Simulation summary

When Pd on the Cu site in Ag2CuSn in P4/mmm, no. 123 (on 1 of 8 sublattice sites) is calculated with MS1, the density of states N(E) averaged over approximately E_F ± 0.4 eV is 0.299 states/eV per atom.